First-principles data

cubic In2O3, Ag_In, charge -1, spin 1/2, on the In site with 6 O at a mean 2.19 Å, about C2 symmetry, nucleus: In with 6 O at 2.09 to 2.22 Å, 3.43 Å from the atom with the most spin, mean of 2 alike; HSE06 (remark: the isotropic part lacks core polarization); isotropic hyperfine coupling constant a_iso for ¹¹⁵In: -17.9 MHz; ¹¹⁵In dipolar hyperfine coupling T (A∥ = A_iso + 2T): 0.36 MHz